At the r2SCAN level, the (100) face of LAMOX (No. 1) shows an E_surf of 0.60 J m⁻².
According to r2SCAN+rVV10, K4IrAgSn9 (Fmm2) has a total magnetic moment per atom of 0.00 μ_B/atom.
According to r2SCAN+rVV10, the (111) face of Cs2(N3)Br (No. 139) has an E_surf of 0.30 J m⁻².
According to r2SCAN+rVV10, Ru2SnP2 (I4/mmm) has a shear modulus μ of 88 GPa and a Young's modulus of 225 GPa.
According to r2SCAN, the (10-12) face of FeMoN2 (No. 194) has an E_surf of 2.34 J m⁻².
According to learned potential, on a structure that it relaxed and DFT didn't, the (0001) face of CdTa3S6 (No. 182) (slab: large) has a ΔE_H* (MLFF energy and relaxation, not DFT-relaxed) of -0.46 eV.
At the HSE06 level, ZnBeSi2N4 (No. 82) shows a heat of formation of -1.04 eV atom⁻¹.
At the vdW-DF-cx level, K2Pb2O3 (No. 199) shows a ρ of 6.05 g/cm3 and an energy above the convex hull of competing phases of -46 meV per atom. In experiments on it, the density is 5.98 g/cm³ (cubic).
According to r2SCAN, pseudowollastonite-type BaGeO3 (C2/c) has a self-trapping energy of the hole polaron of 0.85 eV and a self-trapped hole (STH) level above Ev of 2.07 eV.
According to r2SCAN, the (10-1) face of Al3RuO6 (No. 5) has an E_surf of 1.85 J m⁻².
According to r2SCAN, the helium interstitial (He_{i}) in Ti2AlC MAX phase (No. 194) has an interstitial helium binding energy of -2.66 eV, a ΔV_rel(He_i) of 6.0 Å3 and a change in total magnetization of the cell upon insertion of one He atom of 0.00 Bohr magnetons.
According to r2SCAN, MoRe7Al4 (No. 99) has a B0 of 265 GPa.
At the r2SCAN+U level, Mn8Sb16O33 (No. 1) shows a ρ of 5.31 g/cm3 and an energy above the convex hull of competing phases of 26 meV per atom.
At the r2SCAN level, Cu3AsSe2 (No. 187) shows a total magnetic moment per atom of 0.00 μ_B/atom.
According to r2SCAN, LiSiSe2 (P-1) has a mean atomic volume of 23.3 A^3/atom.
At the HSE06+D3 level, CsAl3Sb2Te2 (P42/mmc) shows a mean atomic volume of 31.4 A^3/atom.
At the r2SCAN level, CsIrPtSi2 (I-4m2) shows a shear modulus μ of 32 GPa and a Young's modulus of 80 GPa.
At the HSE06 level, CuGaTeS (No. 9) shows a computed Eg (direct) of 1.62 eV and a computed electronic band gap Eg with SOC included of 1.54 eV.
At the r2SCAN level, Ca3MnN3 (No. 167) shows a ρ of 3.25 g/cm3, an energy above the convex hull of competing phases of 137 meV per atom, an atomization energy per atom of 4.31 eV atom⁻¹ and a density of states at the Fermi energy of 0.22 per eV per atom.
At the r2SCAN level, AgTa3Se6 (No. 36) shows a B0 of 52 GPa.
At the r2SCAN level, Y3Ni13Ru2 (No. 65) shows a total magnetic moment per atom of 0.42 μ_B/atom.
At the r2SCAN level, the (10-14) face of Sc4Hf3ZrFe16 (No. 160) shows an E_surf of 2.36 J m⁻².
At the HSE06 level, NiSb23O33(OH)3·H2O (No. 1) shows a computed electronic band gap of 3.10 eV.
At the DD-r2SCANH with spin-orbit coupling level, α-LiGaO2 (R-3m) shows a minimum direct energy gap less the fundamental gap with the dielectric-dependent hybrid DD-r²SCANH of 0.20 eV.
At the r2SCAN level, KTa6Si6N15 (No. 189) shows a ρ of 7.45 g/cm3, an energy above the convex hull of competing phases of 27 meV per atom, an atomization energy per atom of 6.56 eV atom⁻¹ and a density of states at the Fermi energy of 0.19 per eV per atom.
According to r2SCAN, the (21-1) surface of TaSbO5 (P21/c) has an E_surf of 1.22 J m⁻².
At the r2SCAN level, the (111) face of Ca2RhH6 (No. 225) shows a work function Φ of 1.35 eV.
According to r2SCAN, the (001) face of CsLaIr4Ge2Si2 (No. 123) has a work function Φ of 0.96 eV.
According to r2SCAN, Ni2PtGa (No. 123) has a mean atomic volume of 12.5 A^3/atom.
At the the study of adsorption in HSE06+D4 (starting from r2SCAN's structures) level, the (0001) surface of Zr2TaSn2C2 (P-3m1) shows an adsorption energy ΔE_H calculated with HSE06+D4 of -0.07 eV.
According to HSE06, Rb3W2O8 (C2/m) has a computed electronic band gap of 2.53 eV.
At the LDA level, RuZn (No. 129) shows a total magnetic moment per atom of 0.00 μ_B/atom.